Calculations on orthorhombic La₃Ag₂In₉ (space group Immm, orthorhombic) with r²SCAN yield a mean Bader basin volume (La) of 25.5 Å³, a mean Bader basin volume (Ag) of 23.0 Å³ and a mean Bader basin volume (In) of 26.5 Å³.

Calculations on orthorhombic RbYMnTe₃ (space group Cmcm, orthorhombic) with r²SCAN+rVV10 yield a net magnetic moment of 0.0 μB/atom.

Calculations on orthorhombic C₄H₄CdN₁₀ (space group Pbcn, orthorhombic) with r²SCAN+rVV10 yield a field gradient Vzz (Cd) of 10.9 ×10²¹ V/m² and a field gradient's asymmetry (Cd) of 0.07.

Calculations on Mg2TeSe (space group R-3m) with r²SCAN yield a distance to the next valence band of 0.00 eV.

Calculations on tetragonal MgRh₂In (space group P4/mmm, tetragonal) with r²SCAN yield a volume of 16 Å³/atom.

With r²SCAN, we obtain for Sc8PdCu2 (space group C2/m) a mean Bader charge (Sc) of 1.17 e, a mean Bader charge (Pd) of -3.39 e and a mean Bader charge (Cu) of -3.00 e.

Calculations on monoclinic Ba₂CaIr₃O₁₂ (space group C2/m, monoclinic) with r²SCAN yield a states at Fermi level with spin-orbit coupling of 0.30 per eV per atom.

Calculations on hexagonal Zr₆NiTe₂ (space group P-62m, hexagonal) with r²SCAN yield a nearest neighbours (Zr–Ni) of 2.61 Å and a nearest neighbours (Zr–Te) of 2.99 Å.